Calculated properties

| formula | case | theory | remark | result |
|---|---|---|---|---|
| bare W(110) surface | reaction [C6H5N]H* + AlEt3 → [C6H5N]AlEt2* + C2H6 (AlEt3 = triethylaluminium) at a full inhibitor layer of aniline (bound by aniline → C6H6N* + ½ H2; 2.7 per nm²), 1.48 nm² cell | rev-vdW-DF2//r2SCAN+rVV10 | not checked against measurements | ETS − E(separated reactants) -0.05 eV; activation barrier relative to the adsorbed state 1.08 eV; energy of the adsorbed products relative to the separated reactants -1.52 eV; ΔE, separated reactants → separated products -1.18 eV |
| amorphous HfO2 with 6.7 OH per nm² | reaction O-H* + LaCp3 → O-La(C5H5)2* + CpH (LaCp3 = tris(cyclopentadienyl)lanthanum) at a full inhibitor layer of (dimethylamino)trimethylsilane (bound by SiMe3(NMe2) + H* → SiC3H9* + C2H7N; 2.5 per nm²), 1.19 nm² cell | optB88-vdW//r2SCAN+rVV10 | not checked against measurements; one patch of a glass that a learned potential made | ETS − E(separated reactants) 0.74 eV; activation barrier relative to the adsorbed state 2.11 eV; ETS(inhibited) − ETS(uninhibited), each at its best site 2.05 eV; energy of the adsorbed products relative to the separated reactants 0.29 eV; ΔE, separated reactants → separated products -0.41 eV |
| bare TiN(100) | reaction [C2H6N]* + Ru(cymene)(chd) → [C2H6N]Ru(cymene)* + chd (Ru(cymene)(chd) = (1,3-cyclohexadiene)(p-cymene)ruthenium) at a full inhibitor layer of bis(dimethylamino)dimethylsilane (bound by SiMe2(NMe2)2 → SiC4H12N* + C2H6N*; 1.1 per nm²), less one molecule per cell,, 1.78 nm² cell | r2SCAN+rVV10 | not checked against measurements; from a constrained structure, not a true saddle; its electronic state is in doubt | ETS − E(separated reactants) 2.65 eV; activation barrier relative to the adsorbed state 4.01 eV |
| bare Cu(111) surface | reaction [C4H9S]* + Cu(hfac)2 → hfac* + [C4H9S]Cu(hfac) (Cu(hfac)2 = bis(hexafluoroacetylacetonato)copper) at a full inhibitor layer of butanethiol (bound by BuSH → C4H9S* + ½ H2; 6.1 per nm²), less one molecule per cell,, 1.48 nm² cell | r2SCAN+rVV10 | not checked against measurements; a surface atom is drawn up, over an unknown barrier; from a constrained structure, not a true saddle | ETS − E(separated reactants) 1.32 eV |
| bare Ru(0001) surface | reaction Rh(acac)3 → C15H20O6Rh* + H* (by C-H scission; Rh(acac)3 = tris(acetylacetonato)rhodium) at a full inhibitor layer of aniline (bound by aniline → C6H6N* + ½ H2; 1.9 per nm²), 1.57 nm² cell | optB88-vdW//r2SCAN+rVV10 | not checked against measurements | ETS − E(separated reactants) -0.19 eV; activation barrier relative to the adsorbed state 0.98 eV; ETS(inhibited) − ETS(uninhibited), each at its best site 2.31 eV; energy of the adsorbed products relative to the separated reactants -0.92 eV |